Simulation summary

crystal & space group & case & functional & remark & result \\
\hline
Rh3Sn4 & R-3m & (11-20) surface, 10.2 Å film & vdW-DF-cx & - & electronic DOS in a window of about ±0.2 eV centered on the Fermi energy 0.576 states/eV per atom \\
trigonal GaAl₅As₂Sb₄ & P3m1 & neutral arsenic on the antimony site (AsSb) (site 4 of 4), 48-atom cell, μ_i = μ_i(pure element) & optB88-vdW & doubtful: it includes the strain energy of another functional's geometry & E_form -0.74 eV \\